Formula	Space group	Method	Maximum magnetic moment on an individual atom [μB]	Magnetization [T]	Magnitude of the spin polarization at the Fermi level [%]	Lowest energy among non-FM spin configurations, referenced to FM [meV per magnetic atom]
CsLi2Mn3Sn3	Cmmm, No. 65	DFT-r2SCAN	4.32	0.17	8	-71.3